We ran r2SCAN+rVV10 on rescaled r2SCAN geometries on N trapped at a vacancy in Ag (Fm-3m) (N next to 5 Ag, including the vacancy's formation, N taken from NH3 with release of H2) (remark: not checked against measurements; a site further from the vacancy may bind it more) and found that its solution energy E_sol excluding zero-point energy is 4.89 eV and its energy of dissolution (r2SCAN ZPVE included) is 4.43 eV.
When Hf on Al's site in NbAl3 (I4/mmm) (the lowest of the inequivalent sites, rich limits set by the pure elements or spontaneous vacancies, ignoring other compounds) is calculated with RPBE on r2SCAN geometries (remark: not checked against measurements), the solution energy of Hf under Nb-rich conditions, relative to bulk Hf is 0.30 eV and the solution energy of Hf under Al-rich conditions, relative to bulk Hf is 0.86 eV.
We ran optB86b-vdW on r2SCAN geometries on Mo on Si's site in RuSi (Pm-3m) (rich limits set by the pure elements or spontaneous vacancies, ignoring other compounds) (remark: not checked against measurements) and found that its solution energy of Mo under Ru-rich conditions, relative to bulk Mo is 1.95 eV and its solution energy of Mo under Si-rich conditions, relative to bulk Mo is 2.56 eV.
We ran PBEsol on r2SCAN geometries on a Ti(Ni) center in trinickel silicide (Pm-3m) (Δμ_i ≤ 0 and vacancy E_f ≥ 0 as the only bounds on the rich limits, no limits from other compounds) (remark: not checked against measurements) and found that its solution energy of Ti under Ni-rich conditions, relative to bulk Ti is -0.02 eV and its solution energy of Ti under Si-rich conditions, relative to bulk Ti is -0.73 eV.
When a K(Ni) center in dinickel silicide (Pnma) (lowest-energy inequivalent site, rich limits bounded by the elemental phases or spontaneous vacancy formation, competing compounds not considered) is calculated with PBEsol on r2SCAN geometries (remark: not checked against measurements), the solution energy of K under Ni-rich conditions, relative to bulk K is 6.31 eV and the solution energy of K under Si-rich conditions, relative to bulk K is 5.38 eV.
When S trapped at a vacancy of C in TiC (Fm-3m) (S next to 6 Ti, including the vacancy's formation, S taken from H2S with release of H2, removed C referred to the pure element) is calculated with RPBE on rescaled r2SCAN geometries (remark: not checked against measurements), the solution energy E_sol excluding zero-point energy is 0.29 eV and the energy of dissolution (r2SCAN ZPVE included) is 0.24 eV.
We ran RPBE on r2SCAN geometries on a Bi(N) center in vanadium nitride (P-6m2) (remark: not checked against measurements) and found that its solution energy of Bi relative to bulk Bi and N2 is 13.06 eV.
We ran r2SCAN on helium trapped by the ruthenium vacancy in ruthenium dioxide (P42/mnm) (He coordinated by 6 O, vacancy formation energy included, He referenced to He gas and removed Ru to elemental Ru) (remark: not checked against measurements; run without spin, though r2SCAN would give the crystal moments) and found that its solution energy E_sol excluding zero-point energy is 4.44 eV and its ZPE-corrected solution energy is 4.52 eV.
We ran r2SCAN on an Y(Nb) center in diniobium nitride (P-31m) (Δμ_i ≤ 0 and vacancy E_f ≥ 0 as the only bounds on the rich limits, no limits from other compounds) (remark: not checked against measurements) and found that its solution energy of Y under Nb-rich conditions, relative to bulk Y is 0.48 eV and its solution energy of Y under N-rich conditions, relative to bulk Y is -1.10 eV.
We ran r2SCAN on a vanadium-on-Al substitution in titanium aluminum nitride Ti2AlN (P63/mmc) (remark: not checked against measurements) and found that its heat of solution of vanadium (references: bulk V and bulk Al) is 1.19 eV.
We ran HSE06 on r2SCAN geometries on an interstitial Mn in p-OSG (SiCOH), CH3/Si = 2/3 (charge state 0, averaged over the lowest-energy site in each cell) (remark: not checked against measurements; the glass is a bond-switching model) and found that its solution energy referenced to the isolated Mn atom is -0.55 eV.
We ran rev-vdW-DF2 on r2SCAN+rVV10 geometries on one He atom in non-crystalline SiOₓ of composition x = 1.75 (Si40O70 cell) (min.-energy site, 1 cell, d(center–nearest atom) = 3.09 Å in pristine glass, min. contact d(He···O) = 3.10 Å) (remark: not checked against measurements; the glass is a bond-switching model) and found that its solution energy E_sol (gas-phase reference, negative = bound) is -0.05 eV.
We ran RPBE on r2SCAN geometries on an Ir(C) center in molybdenum monocarbide (P-6m2) (Δμ_i ≤ 0 and vacancy E_f ≥ 0 as the only bounds on the rich limits, no limits from other compounds) (remark: not checked against measurements; may not be converged with the cell's size) and found that its solution energy of Ir under Mo-rich conditions, relative to bulk Ir is 6.19 eV and its solution energy of Ir under C-rich conditions, relative to bulk Ir is 6.56 eV.
We ran DD-PBE0 on r2SCAN geometries on an interstitial metal atom, Ti, in a-SiN:H with hydrogen concentration of 20 at.% (defect charge +4, E_F at mid-gap, mean over cells (lowest-energy site in each)) (remark: not checked against measurements; the glass is a bond-switching model) and found that its solution energy referenced to the isolated Ti atom is 0.32 eV.
When a Co(Hf) center in hafnium carbide (Fm-3m) (Δμ_i ≤ 0 and vacancy E_f ≥ 0 as the only bounds on the rich limits, no limits from other compounds) is calculated with PBEsol on r2SCAN geometries (remark: not checked against measurements), the solution energy of Co under Hf-rich conditions, relative to bulk Co is 4.77 eV and the solution energy of Co under C-rich conditions, relative to bulk Co is 3.55 eV.
When a Ge(Si) center in pentatitanium trisilicide (P63/mcm) (Δμ_i ≤ 0 and vacancy E_f ≥ 0 as the only bounds on the rich limits, no limits from other compounds) is calculated with r2SCAN (remark: not checked against measurements), the solution energy of Ge under Ti-rich conditions, relative to bulk Ge is -2.03 eV and the solution energy of Ge under Si-rich conditions, relative to bulk Ge is 0.15 eV.
We ran PBEsol on r2SCAN geometries on a Pd(Si) center in tantalum disilicide (P6222) (remark: not checked against measurements) and found that its heat of solution of palladium (references: bulk Pd and bulk Si) is 0.76 eV.
We ran r2SCAN on a Nb(i) center in molybdenum mononitride (Pnma) (remark: not checked against measurements; the perfect host can distort, which makes this less sure; it pushes an atom of Mo off its site) and found that its Nb defect formation energy (reference: elemental bulk Nb) is 6.92 eV.
When Sn on B's site in ZrB2 (P6/mmm) is calculated with RPBE on r2SCAN geometries (remark: not checked against measurements; may not be converged with the cell's size), the heat of solution of tin (references: bulk Sn and bulk B) is 6.89 eV.
When a Ta(Os) center in intermetallic OsAl (Pm-3m) (Δμ_i ≤ 0 and vacancy E_f ≥ 0 as the only bounds on the rich limits, no limits from other compounds) is calculated with PBEsol on r2SCAN geometries (remark: not checked against measurements), the solution energy of Ta under Os-rich conditions, relative to bulk Ta is 0.42 eV and the solution energy of Ta under Al-rich conditions, relative to bulk Ta is -0.29 eV.
We ran optB86b-vdW on r2SCAN geometries on Re on Ir's site in IrO2 (P42/mnm) (remark: not checked against measurements) and found that its heat of solution of rhenium (references: bulk Re and bulk Ir) is -1.74 eV.
We ran PBEsol on r2SCAN geometries on Ca on Cu's site in CuAl2 (I4/mcm) (rich limits set by the pure elements or spontaneous vacancies, ignoring other compounds) (remark: not checked against measurements) and found that its solution energy of Ca under Cu-rich conditions, relative to bulk Ca is 3.08 eV and its solution energy of Ca under Al-rich conditions, relative to bulk Ca is 2.56 eV.
We ran RPBE on r2SCAN geometries on an Y(Pd) center in palladium silicide (P-62m) (most stable of the symmetry-inequivalent sites) (remark: not checked against measurements) and found that its heat of solution of yttrium (references: bulk Y and bulk Pd) is -0.58 eV.
When a K(Zr) center in zirconium (P63/mmc) is calculated with optB86b-vdW on r2SCAN geometries (remark: not checked against measurements), the K defect formation energy (reference: elemental bulk K) is 3.14 eV.
When interstitial Fe in Hf (P63/mmc) is calculated with optB86b-vdW on r2SCAN geometries (remark: not checked against measurements), the Fe defect formation energy (reference: elemental bulk Fe) is 1.42 eV.
When interstitial P in Ta2N (P-31m) (most stable site, P takes a site of N and pushes that atom out, P next to 6 Ta, host N displaced off the lattice sites, P taken from P2 gas) is calculated with r2SCAN (remark: not checked against measurements; the lowest interstitial has a host atom off its site, which may take a high barrier to reach; in the undisturbed crystal it would dissolve less, bind to vacancies more strongly and perhaps move faster), the solution energy E_sol excluding zero-point energy is 1.36 eV and the ZPE-corrected solution energy is 1.42 eV.
We ran RPBE on r2SCAN geometries on Cr on Ta's site in Ta4N3 (I4/mmm) (vacancy-ordered rock-salt structure, the lowest of the inequivalent sites) (remark: not checked against measurements) and found that its heat of solution of chromium (references: bulk Cr and bulk Ta) is 1.07 eV.
We ran RPBE on rescaled r2SCAN geometries on a C(i) center in tantalum nitride (P-62m) (ground-state site, C source: CH4, by-product: H2) (remark: not checked against measurements; the lowest interstitial has a host atom off its site, which may take a high barrier to reach; in the undisturbed crystal it would dissolve less, bind to vacancies much more strongly and perhaps move faster) and found that its solution energy E_sol excluding zero-point energy is 3.29 eV and its energy of dissolution (r2SCAN ZPVE included) is 2.77 eV.
When interstitial Ni in amorphous Si4O5N2 (charge state 0, averaged over the lowest-energy site in each cell) is calculated with r2SCAN (remark: not checked against measurements; a learned potential made the glass), the formation energy in the Ni-rich limit (bulk Ni reference) is 1.31 eV and the solution energy referenced to the isolated Ni atom is -3.28 eV.
When a Sb(Al) center in intermetallic IrAl (Pm-3m) is calculated with optB86b-vdW on r2SCAN geometries (remark: not checked against measurements; may not be converged with the cell's size), the heat of solution of antimony (references: bulk Sb and bulk Al) is 4.60 eV.
We ran optB86b-vdW on r2SCAN geometries on Li on Nb's site in Nb4N3 (I4/mmm) (the lowest of the inequivalent sites) (remark: not checked against measurements) and found that its heat of solution of lithium (references: bulk Li and bulk Nb) is 0.27 eV.
When an Os(Al) center in scandium trialuminide (Pm-3m) (Δμ_i ≤ 0 and vacancy E_f ≥ 0 as the only bounds on the rich limits, no limits from other compounds) is calculated with optB86b-vdW on r2SCAN geometries (remark: not checked against measurements), the solution energy of Os under Al-rich conditions, relative to bulk Os is -0.05 eV and the solution energy of Os under Sc-rich conditions, relative to bulk Os is -0.69 eV.